formula, symmetry, functional, calculated energy band gap [eV], lab value
rhombohedral N2NaPa, No. 166, HSE06 hybrid DFT, 3.5, -
hexagonal AsNaSr, No. 189, r2SCAN+rVV10, 1.5, -
orthorhombic alumina, No. 60, HSE06 hybrid DFT, 7.5, Al2O3 (phase not stated): band gap = 9.2 eV
hexagonal Ga2Ir3Y, No. 183, r2SCAN meta-GGA, 0.0, -
monoclinic AgWO3(OH)·H2O, No. 4, HSE06 hybrid DFT, 3.1, -
tetragonal FeLaN2, No. 122, r2SCAN+rVV10, 0.7, -
orthorhombic AlLuO5Sn, No. 55, an optimally tuned hybrid with spin-orbit coupling, 6.4, -
tetragonal BrN3Rb2, No. 127, HSE06 hybrid DFT, 5.2, -
monoclinic germylrubidium, No. 11, HSE06 hybrid DFT, 3.2, -
rhombohedral BrCdF, No. 166, r2SCAN+D4, 3.0, -
Na2AgAsI6, R-3, HSE06 hybrid DFT, 2.1, -
Zn(BrO3)2, P3, HSE06 hybrid DFT, 5.4, -